Ca₂YAg₃ (P4/mmm) was studied in DFT-r2SCAN, where its Im ε_inter at ħω = 3 eV equals 4.4 and its Im ε_inter at ħω = 5 eV equals 3.3.
La₂Zn₄In₃Ga (P4̄m2) was studied in DFT-r2SCAN, where its Im ε_inter at ħω = 3 eV equals 16 and its Im ε_inter at ħω = 5 eV equals 6.4.
Within DFT-r2SCAN, Y5Al2Bi (I4/mcm) is found to have an Im ε_inter at ħω = 3 eV of 12 and an Im ε_inter at ħω = 5 eV of 7.3.
Mg₂AgAu (Fm3̄m) was studied in DFT-r2SCAN, where its Im ε_inter at ħω = 0.5 eV equals 36, its Im ε_inter at ħω = 0.75 eV equals 14, its Im ε_inter at ħω = 1 eV equals 16, its Im ε_inter at ħω = 1.25 eV equals 22, its Im ε_inter at ħω = 1.5 eV equals 18 and its Im ε_inter at ħω = 2 eV equals 24.
Within DFT-r2SCAN, Sc₂Hf₅Zr₄ (C2/m) is found to have an Im ε_inter at ħω = 3 eV of 13 and an Im ε_inter at ħω = 5 eV of 7.4.
Within DFT-r2SCAN, Ca6MgZn5 (Cmmm) is found to have an Im ε_inter at ħω = 0.5 eV of 48, an Im ε_inter at ħω = 0.75 eV of 15, an Im ε_inter at ħω = 1 eV of 7.8, an Im ε_inter at ħω = 1.25 eV of 4.9, an Im ε_inter at ħω = 1.5 eV of 4.2 and an Im ε_inter at ħω = 2 eV of 11.
La₂ScAu₃Ge₄ (P4̄m2) was studied in DFT-r2SCAN, where its Im ε_inter at ħω = 0.5 eV equals 43, its Im ε_inter at ħω = 0.75 eV equals 36, its Im ε_inter at ħω = 1 eV equals 26, its Im ε_inter at ħω = 1.25 eV equals 21, its Im ε_inter at ħω = 1.5 eV equals 23 and its Im ε_inter at ħω = 2 eV equals 21.
Within DFT-r2SCAN, Y2CTe (R3m) is found to have an Im ε_inter at ħω = 3 eV of 7.7 and an Im ε_inter at ħω = 5 eV of 9.2.
TaIr₃Ga₂ (P4/mmm) was studied in DFT-r2SCAN, where its Im ε_inter at ħω = 0.5 eV equals 18, its Im ε_inter at ħω = 0.75 eV equals 12, its Im ε_inter at ħω = 1 eV equals 9.2, its Im ε_inter at ħω = 1.25 eV equals 11, its Im ε_inter at ħω = 1.5 eV equals 15 and its Im ε_inter at ħω = 2 eV equals 21.
LaScZn₂Ga₂ (P3̄m1) was studied in DFT-r2SCAN, where its Im ε_inter at ħω = 0.5 eV equals 38, its Im ε_inter at ħω = 0.75 eV equals 25, its Im ε_inter at ħω = 1 eV equals 25, its Im ε_inter at ħω = 1.25 eV equals 19, its Im ε_inter at ħω = 1.5 eV equals 17 and its Im ε_inter at ħω = 2 eV equals 21.
Within DFT-r2SCAN, Ca2Pt5InAl2 (P4/mbm) is found to have an Im ε_inter at ħω = 3 eV of 5.8 and an Im ε_inter at ħω = 5 eV of 6.0.
Sc₂Cu₄Zn₅ (Fmmm) was studied in DFT-r2SCAN, where its Im ε_inter at ħω = 0.5 eV equals 118, its Im ε_inter at ħω = 0.75 eV equals 66, its Im ε_inter at ħω = 1 eV equals 42, its Im ε_inter at ħω = 1.25 eV equals 35, its Im ε_inter at ħω = 1.5 eV equals 36 and its Im ε_inter at ħω = 2 eV equals 18.
RhAuZn₂ (I4/mmm) was studied in DFT-r2SCAN, where its Im ε_inter at ħω = 0.5 eV equals 20, its Im ε_inter at ħω = 0.75 eV equals 17, its Im ε_inter at ħω = 1 eV equals 15, its Im ε_inter at ħω = 1.25 eV equals 15, its Im ε_inter at ħω = 1.5 eV equals 15 and its Im ε_inter at ħω = 2 eV equals 13.
Within r²SCAN+rVV10, CuGa₂Te₄ (P4̄2m) is found to have an Im ε_inter at ħω = 3 eV of 7.0 and an Im ε_inter at ħω = 5 eV of 11.
Within DFT-r2SCAN, Ti₄ZnC₂Sb (P6̄m2) is found to have an Im ε_inter at ħω = 3 eV of 12 and an Im ε_inter at ħω = 5 eV of 11.
Within DFT-r2SCAN, ullmannite-type PdSbS (P2₁3) is found to have an Im ε_inter at ħω = 0.5 eV of 67, an Im ε_inter at ħω = 0.75 eV of 41, an Im ε_inter at ħω = 1 eV of 15, an Im ε_inter at ħω = 1.25 eV of 21, an Im ε_inter at ħω = 1.5 eV of 20 and an Im ε_inter at ħω = 2 eV of 14.
Within DFT-r2SCAN, HfZrIr₆ (P4/mmm) is found to have an Im ε_inter at ħω = 0.5 eV of 49, an Im ε_inter at ħω = 0.75 eV of 33, an Im ε_inter at ħω = 1 eV of 31, an Im ε_inter at ħω = 1.25 eV of 43, an Im ε_inter at ħω = 1.5 eV of 24 and an Im ε_inter at ħω = 2 eV of 21.
PdCuGe (C2/m) was studied in DFT-r2SCAN, where its Im ε_inter at ħω = 3 eV equals 11 and its Im ε_inter at ħω = 5 eV equals 8.0.
Within DFT-r2SCAN, LaMgZn₂ (Fm3̄m) is found to have an Im ε_inter at ħω = 0.5 eV of 1.7, an Im ε_inter at ħω = 0.75 eV of 9.2, an Im ε_inter at ħω = 1 eV of 21, an Im ε_inter at ħω = 1.25 eV of 29, an Im ε_inter at ħω = 1.5 eV of 36 and an Im ε_inter at ħω = 2 eV of 20.
Within DFT-r2SCAN, IrAu₂Sn₆ (Immm) is found to have an Im ε_inter at ħω = 0.5 eV of 63, an Im ε_inter at ħω = 0.75 eV of 43, an Im ε_inter at ħω = 1 eV of 35, an Im ε_inter at ħω = 1.25 eV of 29, an Im ε_inter at ħω = 1.5 eV of 32 and an Im ε_inter at ħω = 2 eV of 25.
Pt₄Au₅ (I4/mmm) was studied in DFT-r2SCAN, where its Im ε_inter at ħω = 3 eV equals 10 and its Im ε_inter at ħω = 5 eV equals 5.4.
SrAgGa₆ (P4/mmm) was studied in DFT-r2SCAN, where its Im ε_inter at ħω = 3 eV equals 19 and its Im ε_inter at ħω = 5 eV equals 4.8.
Within DFT-r2SCAN, ZrZnAl (P63/mmc) is found to have an Im ε_inter at ħω = 3 eV of 13 and an Im ε_inter at ħω = 5 eV of 12.
Within DFT-r2SCAN, CaNi₆Ge₄ (P6̄m2) is found to have an Im ε_inter at ħω = 3 eV of 11 and an Im ε_inter at ħω = 5 eV of 10.
Within DFT-r2SCAN, CaY2Zn3 (P4/mmm) is found to have an Im ε_inter at ħω = 3 eV of 12 and an Im ε_inter at ħω = 5 eV of 4.4.
Within DFT-r2SCAN, Zr₆RuO (P1̄) is found to have an Im ε_inter at ħω = 3 eV of 18 and an Im ε_inter at ħω = 5 eV of 9.0.
Within r²SCAN+rVV10, PdIrTe₆ (R3̄) is found to have an Im ε_inter at ħω = 0.5 eV of 52, an Im ε_inter at ħω = 0.75 eV of 52, an Im ε_inter at ħω = 1 eV of 50, an Im ε_inter at ħω = 1.25 eV of 44, an Im ε_inter at ħω = 1.5 eV of 38 and an Im ε_inter at ħω = 2 eV of 28.
Within DFT-r2SCAN, Y2Au2Sn3 (Cmcm) is found to have an Im ε_inter at ħω = 0.5 eV of 80, an Im ε_inter at ħω = 0.75 eV of 55, an Im ε_inter at ħω = 1 eV of 43, an Im ε_inter at ħω = 1.25 eV of 36, an Im ε_inter at ħω = 1.5 eV of 36 and an Im ε_inter at ħω = 2 eV of 28.
Within DFT-r2SCAN, BaSr3Pd (Pm-3m) is found to have an Im ε_inter at ħω = 0.5 eV of 43, an Im ε_inter at ħω = 0.75 eV of 34, an Im ε_inter at ħω = 1 eV of 22, an Im ε_inter at ħω = 1.25 eV of 14, an Im ε_inter at ħω = 1.5 eV of 13 and an Im ε_inter at ħω = 2 eV of 10.
Within DFT-r2SCAN, LuNiGa (Pnma) is found to have an Im ε_inter at ħω = 0.5 eV of 91, an Im ε_inter at ħω = 0.75 eV of 53, an Im ε_inter at ħω = 1 eV of 30, an Im ε_inter at ħω = 1.25 eV of 25, an Im ε_inter at ħω = 1.5 eV of 22 and an Im ε_inter at ħω = 2 eV of 18.
Within DFT-r2SCAN, Sr₂Mg₆Al (C2/m) is found to have an Im ε_inter at ħω = 3 eV of 6.3 and an Im ε_inter at ħω = 5 eV of 1.7.
Fe₃Sn₂Ge (P6/mmm) was studied in DFT-r2SCAN, where its Im ε_inter at ħω = 0.5 eV equals 88, its Im ε_inter at ħω = 0.75 eV equals 54, its Im ε_inter at ħω = 1 eV equals 39, its Im ε_inter at ħω = 1.25 eV equals 27, its Im ε_inter at ħω = 1.5 eV equals 18 and its Im ε_inter at ħω = 2 eV equals 16.